Simulation summary

Crystal	Case	Method	Final length of the Sn-O bond formed in the reaction [Å]
low-cristobalite SiO2(101) carrying 4.9 single (Q³) SiOH groups per 100 Å²	reaction O-Sn(OMe)3* + H2O → O-Sn(OH)(OMe)2* + MeOH (co-reactant's ligand exchange; following O-H* + Sn(OMe)4 → O-Sn(OMe)3* + MeOH; the grafted Sn is bonded to one O and one OH of the surface), simulation box cross-sectional area: 1.63 nm2	r2SCAN+rVV10	1.96